DFT results

[DFT (r2SCAN)] rhombohedral Ga3MnRu4 (R-3m, #166) (remark: not the ground state): average volume per atom = 13 Å^3/atom
[MACE-MPA-0 (machine-learned potential)] tetragonal AuBaGe2In (I4mm, #107): lowest zone-center optical phonon frequency (negative if imaginary) = 42.85 cm^-1
[DFT (r2SCAN)] orthorhombic B2Cd2Co3 (Cmmm, #65): near-Fermi-level density of states (DOS, window half-width ≈ 0.2 eV) = 0.286 states/eV per atom, spin polarisation of the electronic states near the Fermi level = -18.14 %, maximum atom-resolved spin moment = 1.881 μB
[GW (G₀W₀@HSE06)] trigonal HfS4Sn (P3m1, #156), -0.75% (0001) biaxial strain: calculated minimum direct band gap = 2.903 eV
[MACE-MPA-0 (machine-learned potential)] HfTaB4 (Immm) (remark: without LO-TO splitting): highest phonon wavenumber at q = 0 (without LO–TO splitting) = 761 cm^-1
[GAM] rhombohedral Pb4S4SeSn (R-3m, #166), -1% (0001) biaxial strain: strain energy = 1.522 meV atom⁻¹, mean in-plane stress (negative in compression) = -0.794 GPa
[rSCAN] cubic Ag2CaIn (Fm-3m, #225), at a pressure of 3 GPa: calculated bandgap = 0.0 eV
[AK13] tetragonal ordered Cd0.25Zn0.75Te (P-4m2, #115): mean electronic dielectric constant ε∞ = 6.926, long-wavelength index of refraction (isotropic average) = 2.632
[MACE-MPA-0 (machine-learned potential)] Ni3ZnAl2 (P4/mmm): GH = 56.71 GPa, Young's modulus (Voigt–Reuss–Hill average) = 151.7 GPa, C11 = 183.7 GPa, C12 = 141.8 GPa, C13 = 142.3 GPa, C33 = 179.3 GPa
[DFT (PBEsol)] tetragonal Al5Sr2Zn3 (P-4m2, #115) (remark: without LO-TO splitting): highest phonon wavenumber at q = 0 (without LO–TO splitting) = 337 cm^-1
[DFT (PBEsol)] CdZnSSe (P3m1), -2.4% biaxial strain in the (0001) plane, other dimensions held: strain energy = 12.51 meV atom⁻¹, mean in-plane stress (negative in compression) = -3.728 GPa
[DFT (r2SCAN)] Al4NP2As (Pmm2), +1% uniaxial strain along [001], other dimensions held (remark: doubtful): total (electronic + ionic) dielectric constant = 11
[PET-OMAD-S (machine-learned potential)] Ti2S (P-3m1): C44 = 75.66 GPa, Hill-averaged Poisson ratio = 0.272, vL (polycrystal) = 6.815 km s⁻¹, polycrystalline transverse sound velocity = 3.814 km s⁻¹, θD^el = 506.2 K
[SevenNet-l3i5 (machine-learned potential)] rhombohedral B2BaGa2O7 (R32, #155): lowest zone-center optical phonon frequency (negative if imaginary) = -65.47 cm^-1
[DFT (PBEsol)] In3GaS4 (Pm): calculated bandgap = 1.1 eV
[vdW-DF3-opt2] BaCaMgTe3 (Cmcm), -3% biaxial strain in the (100) plane: calculated bandgap = 1.2 eV
[DFT (r2SCAN)] trigonal Al2O6PbZr (P-3m1, #164): calculated bandgap = 1.0 eV
[SCAN+rVV10] rhombohedral AlBaGaPd (R3m, #160): average volume per atom = 25 Å^3/atom
[MACE-MPA-0 (machine-learned potential)] tetragonal Mn2Sc3Zn (P4/mmm, #123): lowest zone-center optical phonon frequency (negative if imaginary) = 90.75 cm^-1
[rev-vdW-DF2] orthorhombic Hf2N (Pnnm, #58): near-Fermi-level density of states (DOS, window half-width ≈ 0.2 eV) = 0.403 states/eV per atom
[vdW-DF-cx] hexagonal Ni3Sn (P63/mmc, #194): near-Fermi-level density of states (DOS, window half-width ≈ 0.2 eV) = 0.579 states/eV per atom
[DFT (PBEsol)] monoclinic Ba2BiO6Sb, +2% strain applied along the [100] axis: total (electronic + ionic) dielectric constant = 33
[hybrid DFT (HSE06)] orthorhombic Ag2NbTa2W (Cmmm, #65): E_form = 0.3 eV per atom
[DFT (LDA)] tetragonal AgAuMg2 (P4/mmm, #123) (remark: doubtful): ωp (basal plane) = 8.208 eV